crystal, symmetry, case, functional, remark, result
diamond cubic Si, Fd-3m, "Ge on Si's site next to N on Si's site, net spin 0 μB at charge +1 and 1 μB at charge 0", HISS, this method missed its lab check, charge-state transition level (+/0) referenced to the VBM 0.40 eV; charge-state transition level (+/0) under the CBM 1.03 eV
amorphous In-Ga-Zn oxide (In:Ga:Zn = 2:1:2), -, "O atom (bonded to 1 In, 1 Ga and 1 Zn; 2.26 Å from the defect) at an O vacancy (charge +2; the missing O was bonded to 2 In, 1 Ga and 1 Zn; nearest metals Ga at 2.1 Å, Zn at 2.4 Å, In at 2.4 Å, In at 2.7 Å and Ga at 3.0 Å)", r²SCAN, such values missed their lab check; a learned potential made the glass; includes a lasting rearrangement of the glass, C_Q(¹⁷O) 5.47 MHz; EFG asymmetry parameter η 0.42